Calculated properties

We ran MACE-MPA-0+D3(BJ) (machine-learned potential) on MgSn3O4 (P4mm) (6 GPa) and found that its average volume per atom is 15.2 A^3/atom.